Simulation summary

rVV10 predicts that C2Sb2O6S2 (space group C2/c) (at 6 GPa) has a lowest q = 0 optical phonon frequency ν_opt (minus sign if imaginary) of -63.88 cm⁻¹.

GGA-PBEsol gives In2SnBr4 (space group C2/m) a lowest q = 0 optical phonon frequency ν_opt (minus sign if imaginary) of 29.11 cm⁻¹.

MACE-MPA-0 (machine-learned potential) gives BaCu2TiS4 (space group I222) a lowest q = 0 optical phonon frequency ν_opt (minus sign if imaginary) of -35.50 cm⁻¹.

MACE-MPA-0 (machine-learned potential) gives NiPdSe2 (space group Pnnm) a lowest q = 0 optical phonon frequency ν_opt (minus sign if imaginary) of -70.43 cm⁻¹.

PET-MAD-S 1.6 (machine-learned potential) predicts that Pb7SiC4 (space group P3m1) has a lowest q = 0 optical phonon frequency ν_opt (minus sign if imaginary) of 11.22 cm⁻¹.

PET-OMAD-S (machine-learned potential) predicts that Sn3Ge7C2 (space group Cm) (remark: doubtful: it relaxed to a cell whose proportions differ from the given one's by over 8%) has a lowest q = 0 optical phonon frequency ν_opt (minus sign if imaginary) of 18.90 cm⁻¹.

MACE-MPA-0 (machine-learned potential) gives CaB2Se4 (space group Cccm) a lowest q = 0 optical phonon frequency ν_opt (minus sign if imaginary) of 36.15 cm⁻¹.

GGA-PBEsol gives NbAlCo (space group P63/mmc) a lowest q = 0 optical phonon frequency ν_opt (minus sign if imaginary) of 82.08 cm⁻¹.

r²SCAN+D3(BJ)-ATM predicts that alpha-quartz SiO2 has a lowest q = 0 optical phonon frequency ν_opt (minus sign if imaginary) of 133.4 cm⁻¹, a relative permittivity ε_r (electronic contribution, averaged over directions) of 2.405, a directionally averaged long-wavelength refractive index of 1.551 and a linear birefringence (e-ray index minus o-ray index) of 0.009. In the lab, it shows an electronic permittivity of 2.4 (α-quartz), a refractive index of 1.55 (quartz, average index) and a size of the birefringence of 0.009 (quartz (amethyst), single crystal).

MACE-MPA-0 (machine-learned potential) gives TaW5Nb (space group Fmm2) a lowest q = 0 optical phonon frequency ν_opt (minus sign if imaginary) of 47.04 cm⁻¹.

GFN1-xTB (tight binding) gives Al5P2As3 (space group I-4m2) a lowest q = 0 optical phonon frequency ν_opt (minus sign if imaginary) of 53.68 cm⁻¹.

PET-MAD-S 1.6 (machine-learned potential) gives K8NaLi3Sb4 (space group Imm2) a lowest q = 0 optical phonon frequency ν_opt (minus sign if imaginary) of 44.72 cm⁻¹.